First-principles data

Q: What does r2SCAN with HSE06 band edges give for $\mathrm{F_{O}}$ in barium indate (Ima2, orthorhombic) (8c site (0.01, 0.75, 0.25), most favorable growth conditions for this defect) (remark: further charges may be stable)?
A: The midgap formation energy is -0.19 eV.

Q: What does r2SCAN give for LiAu3 (Pm-3m)?
A: The V$_{zz}$ at the Au nucleus is -11.1 ×10²¹ V/m², the gold electric field gradient (EFG) asymmetry parameter is 0.00, the Au quadrupolar coupling constant C$_Q$ (absolute value) is 146 MHz and the highest nuclear quadrupole resonance frequency of gold is 73.1 MHz.